Computed values

formula	symmetry	method	remark	ΔEf [eV/atom]
Y2GeS	R-3m	DFT-LDA	-	-1.65
Ba3Ta2O8	R-3m	DFT-LDA	doubtful: it includes the strain energy of another functional's geometry	-3.24
ZnSe2C2O6F6	R-3	r2SCAN+D3(BJ)	-	-1.21
Ga3BAsSb2P	Pm	r2SCAN meta-GGA	-	-0.10
CaPd2Au4	I4/mmm	WC	doubtful: it includes the strain energy of another functional's geometry	-0.42
InGa3AsBi3	R3m	r2SCAN+SOC	-	-0.05
ordered In0.5Al0.5Sn	P4/mmm	rev-vdW-DF2	-	0.07
BaIr2P2	I4/mmm	SCAN+rVV10	-	-0.95
TiCu2Ga	Fm-3m	HSE06 hybrid DFT	doubtful: it includes the strain energy of another functional's geometry	-0.25
PbBi2S4	R-3m	rVV10	-	-0.55
K2MgGeCl6	R-3	MS-B86bl	-	-1.53
La3CuGeSe7	P63	vdW-DF3-opt1	-	-1.44
AgPb2Br5	C2/c	DFT-LDA	doubtful: it includes the strain energy of another functional's geometry	-1.05
HfZr2	P-62m	HSE06 hybrid DFT	doubtful: it includes the strain energy of another functional's geometry	0.00
ordered Sc0.2Ga0.8N	I4/m	DFT-LDA	doubtful: it includes the strain energy of another functional's geometry	-0.73
HfTiMoNi	F-43m	PET-OMat-S (machine-learned potential)	-	-0.24
ordered MgSe0.25Te0.75	Cmmm	PET-OMat-S (machine-learned potential)	-	-0.89
Pb5SnTe6	P-3m1	PET-MAD-S 1.6 (machine-learned potential)	-	-0.49
ZnSb2Te	R3m	rev-vdW-DF2	-	-0.12
InAlAsBi	Pmmn	WC	doubtful: it includes the strain energy of another functional's geometry	-0.05
ordered Ti2Ge0.5Si0.5	I422	HSE06 hybrid DFT	doubtful: it includes the strain energy of another functional's geometry	-0.68
PbGe7	I-42m	DFT (PBEsol)	-	0.10
PdGeS4	P2/m	optPBE-vdW	-	-0.35
In2Al2NAs3	Amm2	DFT-LDA	-	-0.32